Task: estimate the DFT-r2SCAN result for O-site N (NO) in HfSiO4 (hafnium(IV) silicate) (space group I4_1/amd, No. 141) (spin-polarized, total moment 1 μB at charge state +2 and 0 μB at charge state +1, not the lowest-energy structure but a metastable one at charge state +2) (remark: one charge is never the lowest (negative U); the same atoms are lower as another defect; the spin is unsure; from an extrapolated curve; such values missed their lab check).
Answer: relaxation energy in charge state +2, from the equilibrium geometry of charge state +1 1.11 eV and Huang–Rhys factor on the q = +2 potential energy surface, starting from the q = +1 structure 26

Task: estimate the LAK with a full core hole on r²SCAN geometries result for the O atom (of those within 4 Å) whose 1s level changes most at an O vacancy (charge +2) in reduced-density amorphous InGaZnO4 (ρ = 5.53 g cm⁻³) (remark: such values missed their lab check; a learned potential made the glass; some sites include a lasting rearrangement of the glass).
Answer: edge-onset shift of the O K-edge X-ray absorption, same atom with versus without the defect, mean over 3 sites bonded to 2 In, 1 Ga and 1 Zn -0.34 eV, edge-onset shift of the O K-edge X-ray absorption, same atom with versus without the defect, mean over 4 sites bonded to 1 In, 1 Ga and 1 Zn -0.22 eV, edge-onset shift of the O K-edge X-ray absorption, same atom with versus without the defect, mean over 4 sites bonded to 1 In, 1 Ga and 2 Zn -0.22 eV, site-averaged oxygen K-edge X-ray absorption centroid shift (33 sites, each referenced to the same atom without the defect) -0.16 eV, shift in the center of gravity of the O K-edge absorption spectrum relative to the same atom in the defect-free structure, lowest value among 33 sites -0.63 eV and shift in the center of gravity of the O K-edge absorption spectrum relative to the same atom in the defect-free structure, highest value among 33 sites 0.51 eV

Q: What does DFT-r2SCAN give for an O atom (bonded to 2 In and 1 Ga; 3.56 Å from the defect) at interstitial H (charge +1; as a hydroxyl; nearest metals Ga at 2.4 Å, Ga at 2.4 Å, Zn at 2.6 Å, Zn at 2.7 Å and In at 2.8 Å) in amorphous InGaZnO_x (In/Ga/Zn molar ratio 1/2/1) (remark: not checked against measurements; a learned potential made the glass; without the cell's charged background, about 0.2 eV higher per unit of positive charge; with the core hole its sign may differ)?
A: The O 1s BE shift (initial state only) vs. mean O BE of the defect-free film is -0.16 eV and the initial-state O 1s core-level binding energy shift relative to the same atom in the defect-free structure is 0.08 eV.

Task: estimate the ωB97M-V//ωB97X-D3(BJ) result for the gas-phase dissociation SbH(NEtMe)2⁺ → Sb(NEtMe)2⁺ + H (remark: not checked against measurements).
Answer: dissociation energy D_0 1.54 eV

Task: estimate the DFT-HSE06 result for Al-site Mo (MoAl) in alpha-aluminum(III) oxide (charge -1, spin 1, about C3 symmetry, nucleus: O with 3 Al at 1.80 to 2.00 Å and 1 Mo at 2.12 Å, 2.12 Å from the atom with the most spin, mean of 3 alike).
Answer: smallest-magnitude principal value of the ¹⁷O hyperfine tensor 1.86 MHz, ¹⁷O HFC principal value A_ii (second largest in magnitude) -2.15 MHz, ¹⁷O A-tensor eigenvalue of largest magnitude 4.11 MHz and core-polarization contribution to the ¹⁷O isotropic hyperfine coupling constant 1.00 MHz

Q: What does r²SCAN ΔSCF on HSE06 geometries give for a Ga atom (bonded to 3 N at 1.94 Å; 2.0 Å from the defect's centre; 3.5 Å into the Al0.25Ga0.75N from the interface at the N face (000-1) of GaN) at an N vacancy (charge +1; 4.1 Å into the Al0.25Ga0.75N from the interface at the N face (000-1) of GaN) in a stack of pseudomorphic Al0.25Ga0.75N layer on a GaN(0001) substrate (remark: atoms' shifts narrowly missed their lab check; one small model of the interface; the alloy is an ordered stand-in; includes this model's interface dipole)?
A: The Ga 2p core-level shift (CLS) from the mean binding energy inside the GaN in the absence of the defect is 0.57 eV.

Q: What does HSE06 on r²SCAN geometries give for an O atom (bonded to 2 In and 1 Ga; to 2 In, 1 Ga and 1 Zn without the defect; 3.07 Å from the defect) at an O vacancy (charge +2; the missing O was bonded to 2 Ga and 1 Zn; nearest metals Zn at 2.0 Å, Ga at 2.4 Å, Ga at 3.0 Å, Zn at 3.5 Å and In at 3.6 Å) in amorphous InGaZnO_x (In/Ga/Zn molar ratio 1/4/1) (remark: such values missed their lab check; a learned potential made the glass)?
A: The ¹⁷O quadrupolar coupling constant C_Q is 4.39 MHz.

Q: What does DD-PBE0 on HSE06 geometries give for the complex formed by Hf-site La and Hf-site Zr (LaHf–ZrHf) in m-hafnium(IV) oxide (charge +1, spin 1, about C1 symmetry, nucleus: O with 1 Zr at 2.05 Å, 1 Hf at 2.22 Å, 1 O at 2.29 Å and 1 La at 2.34 Å, with the most spin)?
A: The ¹⁷O Fermi contact term is -30.1 MHz, the ¹⁷O dipolar hyperfine coupling T (A∥ = a_iso + 2T) is -39.1 MHz, the ¹⁷O quadrupolar coupling constant C_Q is -8.67 MHz and the integrated spin magnetization in the atom's Voronoi volume is 0.498 electrons.

Q: What does PBEsol on HSE06 geometries give for the complex formed by Ga-site Si and a P monovacancy (SiGa–VP) in GaP (gallium monophosphide) (charge +1, spin 1/2, about Cs symmetry, nucleus: Ga with 4 P at 2.35 to 2.39 Å, 3.9 Å from the atom with the most spin) (remark: this charge is never the stable one)?
A: The integrated spin magnetization in the atom's Voronoi volume is 0.021 electrons.

Task: estimate the HSE06 on r²SCAN geometries result for an In atom (bonded to 6 O; 2.61 Å from the defect) (the lower in coupling of 2 such) at interstitial H (charge -1; as a hydroxyl; nearest metals Zn at 2.5 Å, In at 2.6 Å, In at 2.6 Å, In at 2.7 Å and In at 3.1 Å) in amorphous In-Zn oxide (In:Zn = 5:1) (remark: such values missed their lab check, which had only other elements; a learned potential made the glass; it may ionize in a larger cell; metals trap two of the electrons, and in HSE06 such forms are almost never as stable as charge +1; includes a lasting rearrangement of the glass).
Answer: ¹¹⁵In C_Q -328 MHz

Task: estimate the harmonic transition-state theory on r²SCAN+rVV10//rev-vdW-DF2 result for the dissociation of adsorbed SiCl4 into adsorbed SiCl3 and Cl on the O-covered, Si-terminated Mo3Si(110) surface (16.3 O nm⁻²) (simulation cell of 1.35 nm² in the surface plane) (remark: the same calculation in rev-vdW-DF2 missed its lab check on clean surfaces' barriers; the surface itself rearranges; the layer rearranges into a lower form than its reference; the barrier may be too high, as the path starts above the reactants' lowest state; counts from the reactant's rearranged layer; the top may be too high, as its layer is in a higher form than the reactant's; the search may have missed a lower arrangement of the layer; may include a further rebuilding of the surface; the barrier may be too low, as DFT didn't follow the whole path; a lower path may have been missed; may be too fast, as any rise to the separated fragments isn't counted).
Answer: log10(k_f/s⁻¹) at 200 °C -3.8, log10(k_f/s⁻¹) at 300 °C -0.9 and log10(k_f/s⁻¹) at 400 °C 1.2

Task: estimate the DFT-PBEsol result for the band of the O-H stretch of weakly hydrogen-bonded OH bonded to Si (the lower in wavenumber of 2 such; 2 modes per cell) at the reacting site before the step Mo(CO)6 → Mo(CO)5* + CO on OH-terminated α-cristobalite SiO2(101) with 4.9 single Si-OH groups per nm² (lateral cell size 1.6 nm²) (remark: not checked against measurements).
Answer: out-of-plane IR intensity per cell 27 km/mol